LaBi2ScO6 in I4mm | r2SCAN+rVV10 | density: 7.51 g/cm³ | decomposition energy ΔEd (compound minus competing phases): 90 meV per atom | atomisation energy per atom: 5.60 eV per atom
ordered Sn0.75Si0.25 in #2 | r2SCAN meta-GGA | ΔHf: 0.06 eV per atom
α-Na2PtO3(11-3) surface in #15 | r2SCAN meta-GGA (remark: may be polar) | surface energy σ: 1.47 J m⁻²
ScIn3O3 in #8 | r2SCAN meta-GGA | magnetic moment: 0.00 μB/atom
La2AcMnPO3Te in #129 | HSE06 hybrid DFT | mean atomic volume: 21.2 Å3/atom
NiInC in #139 | r2SCAN meta-GGA | density: 6.34 g/cm³ | decomposition energy ΔEd (compound minus competing phases): 413 meV per atom | atomisation energy per atom: 4.62 eV per atom | D(EF): 0.52 per eV per atom
V5Sn2Sb in #140 | r2SCAN meta-GGA | magnetic moment: 0.00 μB/atom
LiSrCuO2 in Cm, no spin | r2SCAN meta-GGA | density: 4.27 g/cm³ | atomisation energy per atom: 4.48 eV per atom